| formula | symmetry | case | method | remark | phonon thermal conductivity kph at room temperature for a Casimir length of 20 nm [W m⁻¹ K⁻¹] | phonon thermal conductivity kph at room temperature for a Casimir length of 100 nm [W m⁻¹ K⁻¹] | phonon thermal conductivity kph at room temperature for a Casimir length of 1000 nm [W m⁻¹ K⁻¹] |
|---|---|---|---|---|---|---|---|
| 4H-SiC | P63mc | Zr on C's site, 4H polytype, quasi-cubic (k) C site, charge +1, 1 unpaired electron, Zr relaxed off the site, no free-carrier scattering, 1e20 defects/cm³, averaged over directions | r2SCAN + T-matrix and Boltzmann transport | this method missed its lab check on dopants that give free carriers; the defect's scattering is probably a little low; leaves out scattering by the defect's spin or reorientation | 19.6 | 34.6 | 56.1 |